Simulation summary

Calculations on Ti2GaN (space group R3m, #160) with r2SCAN yield an absorption of a small sphere in water (400 to 700 nm) of 14 μm²/μm³ and an absorption of a small sphere in water (700 to 1350 nm) of 5.0 μm²/μm³.
With r2SCAN, we obtain for YPd4Sn12 (space group Im-3, #204) an absorption of a small sphere in water (400 to 700 nm) of 12 μm²/μm³ and an absorption of a small sphere in water (700 to 1350 nm) of 3.3 μm²/μm³.
Calculations on BaCuAs2 (space group Fmm2, #42) with r2SCAN yield an absorption of a small sphere in water (400 to 700 nm) of 13 μm²/μm³ and an absorption of a small sphere in water (700 to 1350 nm) of 7.7 μm²/μm³.
Calculations on YZnAlGe2 (space group P3m1, #156) with r2SCAN yield an absorption of a small sphere in water (400 to 700 nm) of 8.6 μm²/μm³ and an absorption of a small sphere in water (700 to 1350 nm) of 3.4 μm²/μm³.
With r2SCAN, we obtain for ZrTi2PdN (space group P4/mmm, #123) an absorption of a small sphere in water (400 to 700 nm) of 17 μm²/μm³ and an absorption of a small sphere in water (700 to 1350 nm) of 5.2 μm²/μm³.
With r2SCAN, we obtain for La6PtZn5 (space group Cmmm, #65) an absorption of a small sphere in water (400 to 700 nm) of 21 μm²/μm³ and an absorption of a small sphere in water (700 to 1350 nm) of 5.4 μm²/μm³.
With r2SCAN, we obtain for Zr6IrSe2 (space group P-62m, #189) an absorption of a small sphere in water (400 to 700 nm) of 14 μm²/μm³ and an absorption of a small sphere in water (700 to 1350 nm) of 3.7 μm²/μm³.
Calculations on YSc2Zr (space group Amm2, #38) with r2SCAN yield an absorption of a small sphere in water (400 to 700 nm) of 16 μm²/μm³ and an absorption of a small sphere in water (700 to 1350 nm) of 4.9 μm²/μm³.
With r2SCAN, we obtain for YHf2Ir3 (space group P4/mmm, #123) an absorption of a small sphere in water (400 to 700 nm) of 16 μm²/μm³ and an absorption of a small sphere in water (700 to 1350 nm) of 4.9 μm²/μm³.
With r2SCAN, we obtain for Li2NbO3 (space group Immm, #71) an absorption of a small sphere in water (400 to 700 nm) of 18 μm²/μm³ and an absorption of a small sphere in water (700 to 1350 nm) of 13 μm²/μm³.
Calculations on ScRu2Sn2 (space group Pmmn) with r2SCAN yield an absorption of a small sphere in water (400 to 700 nm) of 16 μm²/μm³ and an absorption of a small sphere in water (700 to 1350 nm) of 6.8 μm²/μm³.
With r2SCAN, we obtain for Ta2Au (space group I4/mmm, #139) an absorption of a small sphere in water (400 to 700 nm) of 13 μm²/μm³ and an absorption of a small sphere in water (700 to 1350 nm) of 4.4 μm²/μm³.